Computed values

With detailed balance with unit sticking on rev-vdW-DF2, we obtain for Al(iPr-amd)Cl$_{2}$ adsorbed on the aluminum-terminated Ni$_{2}$Al$_{3}$(10$\bar{1}$1) slab (iPr-amd: N,N'-diisopropylacetamidinate) (remark: this method missed its lab check on binding energies; some starts fell apart, so it may be short-lived) a log10 k$_{des}$ (s⁻¹) at 200 °C of 2.9, a log10 k$_{des}$ (s⁻¹) at 300 °C of 6.0 and a log10 k$_{des}$ (s⁻¹) at 400 °C of 8.2.